DFT results

rev-vdW-DF2 gives hexagonal HfZr₂ intermetallic (P6/mmm, No. 191) (-1.5% biaxial (0001) strain at constant perpendicular cell length) a mean density of states in a window of roughly ±0.2 eV centred on EF of 0.729 states/eV per atom, an avg. Fermi velocity vF of 4.099 10⁵ m/s, an energy relative to the unstrained structure of 8.296 meV/atom and a mean biaxial stress (tension positive) of -4.165 GPa.

DD-RSH-CAM gives orthorhombic barium lead fluoride (Ba₂PbF₆) (Immm, No. 71) a computed E_gap of 8.8 eV.

revTPSS predicts that tetragonal strontium scandium antimonide (SrScSb) (I4/mmm, No. 139) has a mean density of states in a window of roughly ±0.2 eV centred on EF of 1.287 states/eV per atom.

DFT (r2SCAN) gives tetragonal TiNbZn₂ intermetallic (P4/mmm, No. 123) (-1% strain applied along the [100] axis) an atomic volume of 15 A^3/atom.

PBEsol+D3(BJ) predicts that K2Ba2GaBO6 (Cm) (remark: doubtful: it includes the strain energy of another functional's geometry) has an excess enthalpy over a mechanical mixture of C2/m KBaBO₃ and C2/m KBaGaO₃ of 34.91 meV/atom.

MACE-MPA-0 (machine-learned potential) predicts that trigonal CuAsS (P3̄m1, No. 164) ((101̄0) in-plane biaxial strain of -2.4%) has a lowest Γ-point phonon frequency excluding acoustic modes (imaginary reported as negative) of 42.21 cm^-1.

DFT-PBEsol gives monoclinic magnesium selenide (MgSe₂) (C2/m, No. 12) a unit-cell parameter a of 6.748 Å, a lattice constant b of 4.421 Å, a c of 5.341 Å, a density ρ of 4.171 g/cc, an average nearest-neighbor distance ⟨dNN⟩ of 2.508 Å and a β (conventional cell) of 114.4 deg.

r2SCAN+D3(BJ)-ATM gives wurtz-stannite MgCu₂SiSe₄ (+1.2% strain applied along the [010] axis) a computed Eg (direct) of 1.380 eV.

DFT (r2SCAN) gives WSi2 (P6422) (on the lattice of MnSi2) an average nearest-neighbor distance ⟨dNN⟩ of 2.456 Å and an average distance from the W site to its 10 nearest neighbors of 2.486 Å.

DFT-PBEsol gives rhombohedral rubidium silver antimonide (Rb₃Ag₃Sb₂) (R3̄m, No. 166) an elastic stiffness constant C33 of 37.02 GPa, an elastic stiffness constant C44 of 10.42 GPa, a highest zone-center phonon frequency of the computed cell of 202.6 cm^-1, a Voigt-Reuss-Hill Poisson ratio ν_VRH of 0.303, a vL (polycrystal) of 2.465 km/s and a polycrystalline transverse sound velocity of 1.309 km/s.

DFT-PBEsol gives monoclinic Cs₂Al₂P₂S (C2/m, No. 12) a polycrystalline transverse sound velocity of 2.369 km/s and a Debye temperature (elastic) of 259.9 K.

G0W0+BSE predicts that Y2S3 (P-3m1) has a n(589 nm) with excitonic effects of 2.755. In the lab, Y2S3 (P21/m) shows a refractive index of 2.61 (at 589 nm, only one index listed).